Calculations on LaVO3 (space group Pnma) with r²SCAN+U yield a D<sub>calc</sub> of 6.51 g/cc and an energy relative to competing phases of -61 meV/atom.
With r²SCAN+rVV10, we obtain for In3Te4Se (space group R-3m) a D<sub>calc</sub> of 6.63 g/cc, an energy relative to competing phases of 119 meV/atom, a cohesive energy per atom of 2.91 eV per atom and a density of states at the Fermi level of 0.61 per eV per atom.
Calculations on Ca<sub>2</sub>Hg<sub>2</sub>N (space group R-3m) with r²SCAN+rVV10 yield a D<sub>calc</sub> of 7.51 g/cc, an energy relative to competing phases of -33 meV/atom, a cohesive energy per atom of 2.88 eV per atom and a density of states at the Fermi level of 0.30 per eV per atom.
Calculations on CsNbTeO<sub>6</sub> (space group Imma) with GGA-PBEsol yield a D<sub>calc</sub> of 5.40 g/cc and an energy relative to competing phases of -56 meV/atom.